Simulation summary

We ran r2SCAN on substitutional Bi at the Σ9 (221)[1-10] symmetric tilt grain boundary of fcc Cu (one Bi atom per 0.39 nm² of boundary, pulled along its normal at 0 K with the lateral lattice held, 80-site bicrystal 5.1 Å across at its narrowest with boundaries 12 Å apart, strain counted from the clean bicrystal's length) and found that its distance between the Cu–Cu neighbours stretched most by the load at 0% strain is 2.57 angstrom and its largest interstitial hole radius at 0% strain, measured to the nearest atom centre is 2.0 angstrom.